DFT-HSE06 predicts that tetragonal K$_{2}$SrCdBi$_{2}$ (space group P$\bar{4}$m2, no. 115) (remark: doubtful: it includes the strain energy of another functional's geometry) has a mixing energy relative to KSrBi and KCdBi in the P4/nmm structure of -30.45 meV per atom.